When CrV5O12 (space group C2) is calculated with r²SCAN+U, the electron effective mass is 1.60 electron masses.

When BeMoN2 (space group P63mc) is calculated with DFT-r2SCAN, the electron effective mass is 0.61 electron masses.

We ran DFT-r2SCAN on TlHPO3 (space group P21/c) and found that its electron effective mass is 0.82 electron masses.

We ran DFT-r2SCAN on BaAlBO4 (space group Cm) and found that its electron effective mass is 0.52 electron masses.

We ran DFT-r2SCAN on Sc2Te2S2O13 (space group P-1) and found that its electron effective mass is 1.40 electron masses.

We ran r²SCAN+rVV10 on CsNaAg2Po2 (space group P-3m1) and found that its electron effective mass is 0.06 electron masses.

We ran r²SCAN+rVV10 on C15H14INO (space group P21) and found that its electron effective mass is 6.70 electron masses.

We ran r²SCAN+rVV10 on Sr3AsN (space group Pnma) and found that its electron effective mass is 0.54 electron masses.

We ran DFT-r2SCAN on Pa2O5H2 (space group Cmmm) and found that its electron effective mass is 3.80 electron masses.

We ran r²SCAN+rVV10 on VO(S2O7)(SO4) (space group P-1) and found that its electron effective mass is 28.00 electron masses.

When RbNi(CN)2Cl (space group I4/mmm) is calculated with DFT-r2SCAN, the electron effective mass is 6.80 electron masses.

We ran DFT-r2SCAN on ordered Ba0.5Sr0.5O (space group R-3m) and found that its electron effective mass is 0.53 electron masses.